Computed values

## BaCuAs [P213]
HSE06 results
theoretical smallest direct gap: 1.767 eV
hole mass (harmonic mean over directions): 0.748 m_e

## (010)-oriented Rh3Ta2 surface [Fdd2], film 13.1 angstroms in thickness
OFR2 results
theoretical band gap: 0.00 eV